Within transition-state theory on rev-vdW-DF2//r2SCAN+rVV10, the reaction OH* + imidazole → N2C3H3* + H2O on OH-terminated amorphous SiO2 (4.1 OH nm⁻²) (1.45 nm² surface unit cell, gas-phase pressure of 10 Pa) (remark: this method missed its lab check on sticking probabilities; one patch of a glass that a learned potential made; the adsorbed and transition states count from slightly different forms of the surface; the reference surface relaxed to a lower form; the slab has a lower form) is found to have an E_a(from adsorbed state, 250 °C) in the Arrhenius rate law of 1.95 eV and a base-10 logarithm of the unimolecular rate constant from the adsorbed state in s⁻¹ at 250 °C of -7.4.
hexagonal MoNiP (space group P-62m) (r²SCAN geometry) was studied in HSE06, where its ρ₀λ product along a (constant mean free path approximation) equals 16.3 ×10⁻¹⁶ Ω m², its ρ₀λ product along c (constant mean free path approximation) equals 18.0 ×10⁻¹⁶ Ω m² and its resistivity scaling figure of merit ρλ (constant-λ approximation, from orientation-averaged σ) equals 16.8 ×10⁻¹⁶ Ω m².
Within r2SCAN+rVV10//rev-vdW-DF2, dissociation of adsorbed AlBrI2 into AlBrI* and I* on Al-terminated Al3Ta(110) (remark: this method puts whole depositions too far uphill) is found to have a reaction energy at infinite separation of the adsorbed species of 0.32 eV.
Within r2SCAN+rVV10, the ligand transfer F* + Al(CH3)3 → CH3* + AlF(CH3)2, which hands CH3 to a top Al atom (originally bonded to 4 F and 2 O) on amorphous AlOF (a-AlOF) (1.39 nm^2 surface supercell) (remark: not checked against measurements; one site of one small amorphous model; the starting site has a lower form) is found to have an E_ads before reaction (negative = bound) of -1.53 eV and a reaction energy at infinite separation of both reactants and products of 0.18 eV.
RuO4 adsorbed on a full inhibitor layer of butyltrihydroxysilane (bound by Si(nBu)(OH)3 + NH2* → SiC4H11O3* + NH3; 3.4 per nm²), less one molecule per cell, on amorphous Si3N4 with 4.3×10¹⁴ cm⁻² NH2 and 4.3×10¹⁴ cm⁻² NH (simulation cell cross-section 1.16 nm²) was studied in transition-state theory on r2SCAN+rVV10 (remark: not checked against measurements; one patch of a glass that a learned potential made; the reference layer relaxed to a lower form; the slab has a lower form; with estimated vibrations), where its Arrhenius activation energy of molecular desorption at 250 °C equals 0.72 eV, its base-10 logarithm of the Arrhenius A factor for non-dissociative desorption in s⁻¹ at 250 °C equals 15.4, its log10 of the rate coefficient for molecular desorption in s⁻¹ at 150 °C equals 6.8, its log10 of the rate coefficient for molecular desorption in s⁻¹ at 250 °C equals 8.4 and its log10 of the rate coefficient for molecular desorption in s⁻¹ at 350 °C equals 9.5.
Hf-substituted wurtzite Al0.67Sc0.33N (cation-site fraction 6.25%) with compensating cation vacancies (cation-site fraction 2.08%) (zero stress, one Al28Sc16Hf3N48 SQS supercell, coherent switching path through the planar layered-hexagonal structure) was studied in r2SCAN+rVV10 (remark: not checked against measurements), where its polarization switching barrier equals 56.3 meV per formula unit, its energy of the polarization-reversed state with respect to the starting state, for a fixed dopant arrangement equals 7.0 meV per formula unit and its P_sp (half the switching charge along c) equals 93.2 μC/cm².
Within ωB97M(2)//PBE0-D3(BJ), the gas-phase reaction ZrCl4(NCMe) → ZrCl4 + MeCN (NCMe: acetonitrile) (remark: not checked against measurements) is found to have a bond dissociation enthalpy at 298 K of 68.1 kJ mol⁻¹.
Within transition-state theory on r2SCAN-D4//PBE0-D3(BJ) with Lindemann falloff, the gas-phase reaction HiPr-amd → CH3CH(CH3)NC(CH3)NC(CH3)CH3 + H2 (HiPr-amd: N,N'-diisopropylacetamidine) (remark: the same calculation in ωB97M-V missed its lab check on main-group rates) is found to have a log₁₀ of the unimolecular rate constant k_uni (s⁻¹) at 300 °C in 100 Pa of N2 of -5.2.
Within r2SCAN+rVV10, the etch step H(g) → H (on the site's own Si), with the surface's Ge-Si parted (the first reaction of H• near the Si-Ge dimer bond of (*Ge)2(*GeH)SiH) on H-terminated Si0.5Ge0.5(100)-(2×1) surface with one H per dimer atom (reactant-state bonds at one Si centre: r(Si–H) = 1.49 Å, r(Si–Ge) = 2.38/2.39/2.44 Å, cell area = 1.22 nm²) (remark: one random arrangement of the alloy) is found to have a zero-point energy correction to the reaction energy, from separated reactants to product of 0.20 eV.
the aqueous conversion of [Ru(C3H2O4)(H2O)4] (octahedral, singlet, ligand bound by 2 carboxyl O) to [Ru(C3H2O4)(H2O)5] (octahedral, singlet, ligand bound by 1 carboxyl O) (balanced by liquid water; ligand, in any protonation state: malonate) was studied in PBE0-D3(BJ)/SMD//B3LYP-D4 with no outer waters (remark: not checked against measurements), where its standard ΔG at 25 °C equals 17.4 kJ mol⁻¹.
Within HSE06 ΔSCF on r2SCAN+rVV10 geometries, a C atom (in C3H9Si; bonded to 3 H and Si; C-Si 1.91 Å) of the adsorbed product of the step SiMe3(NMe2) → SiMe3* + NMe2* on clean GaN(10-10) (surface coverage 1.01 nm⁻²) (remark: its lab check passed, but had no case like this; the product may have lower forms) is found to have a C 1s core-level binding energy (CLBE, from the surface's pre-adsorption vacuum level, aligned to one measured peak) of 289.37 eV.
SiFN(CH3)2(a) → SiN(CH3)2(a) + F(a) on NiSi(111)-Ni/Si was studied in RPBE//rev-vdW-DF2 (remark: not checked against measurements; the surface itself rearranges), where its reaction energy at infinite separation of the adsorbed species equals -0.37 eV.
Within HSE06 + Boltzmann transport with a constant mean free path, tetragonal Pt5TlSi (space group P4/mmm) (r²SCAN geometry) (remark: not checked against measurements) is found to have a three-axis-averaged transverse orbital Δρ/ρ(0) at Bℓ = 100 T nm (ℓ the mean free path) of 1.4 %, a three-axis-averaged transverse orbital Δρ/ρ(0) at Bℓ = 1000 T nm (ℓ the mean free path) of 37 %, a longitudinal orbital magnetoresistance Δρ/ρ at Bℓ = 100 T nm, averaged over three axes of 0.43 % and a longitudinal orbital magnetoresistance Δρ/ρ at Bℓ = 1000 T nm, averaged over three axes of 11 %.
Within RPBE, Mo on Cu's site in Cu (space group Fm-3m) (remark: the same calculation in PBEsol missed its lab check) is found to have a principal value of the isotropic elastic dipole tensor, P (positive = expansive) of 3.9 eV.
V(Ir)-mediated In(Ir) diffusion in fcc Ir (space group Fm-3m) (path: the lowest for long-range travel) was studied in RPBE (remark: the same calculation in PBEsol missed its lab check), where its lowest principal value of the elastic dipole difference, saddle point minus orientation-averaged ground state (positive = expansive) equals -2.6 eV, its intermediate principal component of the activation elastic dipole, saddle point minus orientation-averaged ground state (positive if it expands the crystal) equals 6.0 eV and its ΔP_max, largest principal elastic dipole of the transition state after subtracting the orientation-averaged ground-state dipole (positive for dilatation of the crystal) equals 19.2 eV.
Within r2SCAN, the V(O)–Si(Ga) pair in monoclinic InGaZnO4 (space group P2/m) (cation-ordered structure, O site coordinated by 1 Ga + 3 In, average distance 2.15 Å, total magnetic moment 1 μB for q = +2 and 0 μB for q = +1, metastable configuration for q = +1) (remark: one charge is never the lowest (negative U); the pair isn't bound at some charges; such barriers missed their lab check, and real ones can be far lower) is found to have an electron capture barrier E_b (classical, CCD, initial charge state q = +2) of 0.10 eV and a classical hole-capture energy barrier from the crossing of the configuration-coordinate curves, initial charge +1 of 0.22 eV.
Within scalar-relativistic r2SCAN, a neutral Ga atom interacting with a neutral Ru atom in vacuum (lowest-lying state found, measured from the free-atom dissociation limit) (remark: not checked against measurements) is found to have a potential energy of interaction with the atoms 2.2 Å apart of -2.256 eV.
dissociation of adsorbed SiCl2I2 into SiCl2I* and I* on Si-terminated C54 TiSi2(111) was studied in rev-vdW-DF2 (remark: not checked against measurements), where its reaction energy at infinite separation of the adsorbed species equals -1.19 eV.
Within PBEsol, hexagonal Ti3SiC2 (space group P63/mmc) (remark: not checked against measurements) is found to have a ρ₀λ product along a (constant mean free path approximation) of 15.6 ×10⁻¹⁶ Ω m², a ρ₀λ product along c (constant mean free path approximation) of 14.9 ×10⁻¹⁶ Ω m² and a (ρ₀λ)_avg, average over transport directions, constant mean free path of 15.3 ×10⁻¹⁶ Ω m².
the aqueous etch step in which water breaks the Si-O bond of the Ga-silicate cluster Si(OH)3-OGa(OH)2(H2O) with the aid of H3PO4 (microsolvated by 3 extra waters, 1 mol/L etchant, associative route) was studied in r2SCAN-D4/SMD//B3LYP-D4 (remark: this method missed its lab check; includes the metal's uptake of water; the metal may hold too few waters; forms with a further bridge, which can be much lower, were left out), where its relative Gibbs energy of TS4 (Si-O bond breaking, 25 °C, separated reactants set to zero) equals 43.1 kJ mol⁻¹ and its free energy of the product complex with respect to the isolated reactants at 25 °C equals -16.3 kJ mol⁻¹.
Within LAK on r2SCAN geometries, a Zn atom (bonded to 3 O and 1 H; to 4 O without the defect; 2.12 Å from the defect) at an O vacancy holding one H (charge +1; as H on metal; the missing O was bonded to 1 Ga and 3 Zn; nearest metals Zn at 1.5 Å, Zn at 2.1 Å, Zn at 2.1 Å, Ga at 2.4 Å and Zn at 3.4 Å) in Ga-Zn-O in the amorphous phase (Ga:Zn at. ratio 1:5) (remark: such values missed their lab check; a learned potential made the glass) is found to have a C_Q (e²qQ/h) of ⁶⁷Zn of 41.9 MHz.
substrate-free 1L 2H-WS2 with one Li adatom was studied in rev-vdW-DF2 (remark: depends on the cell's size; not checked against measurements), where its defect formation energy in the neutral charge state, with the Li chemical potential set by bcc Li equals 0.11 eV.
Within scalar-relativistic Hartree-Fock, a neutral Cr atom interacting with a neutral Cs atom in vacuum (lowest-lying state found, measured from the free-atom dissociation limit) (remark: not checked against measurements) is found to have a potential energy of interaction with the atoms 0.7 Å apart of 662.6 eV, a potential energy of interaction with the atoms 0.8 Å apart of 421.2 eV, a potential energy of interaction with the atoms 0.9 Å apart of 277.5 eV, a potential energy of interaction with the atoms 1 Å apart of 182.7 eV, a potential energy of interaction with the atoms 1.1 Å apart of 121.3 eV and a potential energy of interaction with the atoms 1.2 Å apart of 82.98 eV.
Within r2SCAN+rVV10 + harmonic transition-state theory on rescaled r2SCAN geometries and vibrations, O(i) diffusion in cubic Pd (space group Fm-3m) (in 1 bar H2O + 1 bar H2, dilute limit assumed, compound phases excluded) (remark: the same calculation in r2SCAN missed its lab check on diffusivities; run without spin, though r2SCAN would give the crystal moments) is found to have a base-10 logarithm of the permeability in atoms per meter per second at 100 °C of -27.7, a base-10 logarithm of the permeability in atoms per meter per second at 400 °C of -6.2 and a base-10 logarithm of the permeability in atoms per meter per second at 800 °C of 4.0.
Within detailed balance with unit sticking on RPBE//rev-vdW-DF2, AlCpI2 adsorbed on Al/Sc-terminated Al3Sc(111) (remark: the same calculation in rev-vdW-DF2 missed its lab check on binding energies) is found to have a lg(k_des/s⁻¹) at T = 200 °C of 8.5, a lg(k_des/s⁻¹) at T = 300 °C of 10.0 and a lg(k_des/s⁻¹) at T = 400 °C of 11.0.
the MoCl4 + B → MoCl3 + BCl reaction with all species adsorbed on Mo(321) was studied in rev-vdW-DF2 (remark: a lower path, on which other bonds change too, may exist; a reactant or product has no intact minimum), where its r(Mo···Cl) of the scissile bond in the transition structure equals 3.39 Å, its TS Cl···B distance (bond formation) equals 1.89 Å, its imaginary frequency of the transition state (magnitude, rigid slab) equals 36 cm-1, its net adsorbate charge at the transition state from Bader analysis equals -1.95 e and its ZPE correction to E_a,fwd equals 0.00 eV.
An O atom (neighbours Ga at 1.94 Å (which has 6 O), In at 2.06 Å (6 O), In at 2.12 Å (6 O)) in In-Ga-O in the amorphous phase (In:Ga at. ratio 3:1) (quenched, defect-free, sample ID 4, 1 eV broadening applied, energy calibrant: measured ZnO peak) was studied in LAK with a full core hole on r2SCAN geometries (remark: such values missed their lab check; a learned potential made the glass), where its E_onset (O K-edge, σ = 0.25 Mb) equals 531.48 eV, its centre of gravity of the oxygen K-edge X-ray absorption spectrum over 528–548 eV equals 538.56 eV, its O K-edge XANES peak energy (peak 1 of 4) equals 533.6 eV, its O K-edge absorption peak energy (2nd of 4 peaks) equals 535.4 eV, its energy of the 3rd of 4 peaks in the O K-edge XAS spectrum equals 537.6 eV and its energy of the 4th of 4 peaks in the oxygen K-edge X-ray absorption spectrum equals 540.4 eV.
one additional Cl atom incorporated in an amorphous Ti35Si22N43 matrix (mean across supercells, equilibrium occupancy θ = 0.5 at the most stable site, ideal Cl2 gas) was studied in PBEsol on rescaled r2SCAN geometries (remark: not checked against measurements; a most stable site has a host atom moved to another place, and a lower one may have been missed; the glass itself settled at a site, which makes this unsure; a learned potential made the glass), where its common logarithm of the gas pressure p (bar) at 25 °C equals -41.5, its common logarithm of the gas pressure p (bar) at 100 °C equals -31.4 and its common logarithm of the gas pressure p (bar) at 400 °C equals -13.5.
Within a collision-limit estimate on ωB97M-V//PBE0-D3(BJ) with Lindemann falloff, the gas-phase reaction IrI3 → IrI2 + I (remark: not checked against measurements; a ground state's spin is unsure; spin-orbit coupling is treated only roughly) is found to have a log10(k_max / s⁻¹) at 300 °C in 100 Pa N2, with k_max an upper bound on the rate constant of -0.3.
Within r2SCAN+rVV10//rev-vdW-DF2, the crystal-to-vapor transition 1/2 Al2(NiPr2)2H4 → AlC6H16N (molecular crystal, SG C2/c, 2 f.u./primitive cell) (remark: the same calculation in rev-vdW-DF2 missed its lab check on differences between like compounds) is found to have a static sublimation energy without vibrational contributions of 161.1 kJ mol⁻¹ and a subl. enthalpy (298 K) of 154.3 kJ mol⁻¹.
Within r2SCAN, an additional rhodium atom in the amorphous SiO2 matrix (total cell charge +1, mean over cells of the lowest-energy site) (remark: this method missed its lab check; a learned potential made the glass) is found to have a nearest-neighbor distance of Rh of 2.30 Å.
chlorine interstitial (Cl_i) in a-In-Ga-Zn-O with In:Ga:Zn = 2:2:1 (at a site where it rests at charge -1 as a chloride ion, with Cl bonded to In at 2.42 Å, In at 2.58 Å, Zn at 2.62 Å, In at 2.64 Å, Fermi level at the conduction band minimum, against ½Cl2) was studied in HISS (remark: a learned potential made the glass; not checked against measurements; one site in one model), where its ΔE_f (charge -1) equals -0.23 eV.